[r²SCAN] tetragonal WO3 (space group P4/ncc), In substituting for W, 25% In (remark: doubtful: the cells may differ in a second way, such as a distortion that only some of them made, so their differences needn't come from the stated change): average of the 5 shortest interatomic distances from the doping site = 2.145 Å, change in average atomic volume = -3.534 %
[r²SCAN] YPdGe2 (space group C2/m), Au substituting for Pd, 1 in 8 (remark: doubtful: a label or description may not fit the structure that was computed): average of the 5 shortest interatomic distances from the doping site = 2.669 Å
[r²SCAN] C5Y4 (space group Pbam), La(Y) center (5-fold site), 1 in 16 (remark: doubtful: the cells may differ in a second way, such as a distortion that only some of them made, so their differences needn't come from the stated change): average of the 5 shortest interatomic distances from the doping site = 2.656 Å